At the DFT (r2SCAN) level, rock-salt germanium carbide (+3% biaxial strain parallel to (001), zero out-of-plane strain) shows a density of states within about 0.2 eV of the Fermi level of 0.433 states/eV per atom, a mean Fermi velocity of 7.147 10⁵ m/s, an energy relative to the unstrained cell of 21.58 meV/atom and a mean in-plane stress, positive in tension of 10.53 GPa.
According to DFT-LDA, Cu2Pt (C2/m, No. 12) (fixed PtNi2 cell) has a density of states within about 0.2 eV of the Fermi level of 0.445 states/eV per atom.
At the DFT (r2SCAN) level, Ga2Y (P6/mmm, No. 191) (uniaxial strain ε = +3% along [0001]) shows a density of states within about 0.2 eV of the Fermi level of 0.365 states/eV per atom, a mean Fermi velocity of 6.807 10⁵ m/s and an energy relative to the unstrained cell of 7.165 meV/atom.
At the PBE+D3(BJ) level, mitrofanovite Pt3Te4 (R-3m, No. 166) (+3% biaxial strain parallel to (0001), zero out-of-plane strain) shows a density of states within about 0.2 eV of the Fermi level of 0.352 states/eV per atom, an energy relative to the unstrained cell of 27.86 meV/atom and a mean in-plane stress, positive in tension of 6.118 GPa.
At the DFT (r2SCAN) level, C3Si3Sn2Zr2 (P3m1, No. 156) (pressure: 4 GPa) shows a density of states within about 0.2 eV of the Fermi level of 0.484 states/eV per atom.
According to DFT (PBEsol), Se4SnTi (P-3m1, No. 164) (remark: doubtful) has a density of states within about 0.2 eV of the Fermi level of 0.205 states/eV per atom.
According to DFT-LDA, C2HfNb (R-3m, No. 166) (fixed TaNbC2 cell) has a density of states within about 0.2 eV of the Fermi level of 0.275 states/eV per atom.
At the DFT (r2SCAN) level, CoNi2Si6 (I4/mmm, No. 139) shows a density of states within about 0.2 eV of the Fermi level of 0.129 states/eV per atom.
According to DFT-LDA, inverse Heusler Fe2NiSi (pressure: 15 GPa) has a density of states within about 0.2 eV of the Fermi level of 1.138 states/eV per atom, a mean Fermi velocity of 2.369 10⁵ m/s, a spin polarisation near the Fermi level of -46.46 % and a largest spin moment on one atom of 2.175 μB.
According to DFT (PBEsol), BN (boron nitride) (P-6m2, No. 187) has a density of states within about 0.2 eV of the Fermi level of 0.211 states/eV per atom, a mean Fermi velocity of 8.822 10⁵ m/s and an energy relative to the wurtzite structure of 2457 meV/atom.
According to DFT (r2SCAN), a sheet of WTaSe2Te2 has a density of states within about 0.2 eV of the Fermi level of 0.364 states/eV per atom.
At the DFT (PBE) level, ScCrC2 (P63/mmc) shows a density of states within about 0.2 eV of the Fermi level of 0.457 states/eV per atom.
At the DFT (PBE) level, O3TiY (Pm-3m, No. 221) (fixed YAlO3 cell) shows a density of states within about 0.2 eV of the Fermi level of 0.323 states/eV per atom and a largest spin moment on one atom of 0.000 μB. In experiments on unstrained O3TiY (Pnma), the ordered moment is 0.77 μB (powder, for Ti, low temperature, neutron diffraction).
At the DFT-LDA level, Bi2P2Zn4Zr (P4/mmm, No. 123) shows a density of states within about 0.2 eV of the Fermi level of 0.281 states/eV per atom.
At the RPBE level, LiSb2SnTl (P-4m2, No. 115) shows a density of states within about 0.2 eV of the Fermi level of 0.270 states/eV per atom.
According to DFT (PBE), NiSi2 (Fm-3m) (+2.4% uniaxial strain along [001]) has a density of states within about 0.2 eV of the Fermi level of 0.304 states/eV per atom, a mean Fermi velocity of 6.781 10⁵ m/s, an energy relative to the unstrained cell of 1.890 meV/atom and a uniaxial stress, positive in tension of 1.905 GPa.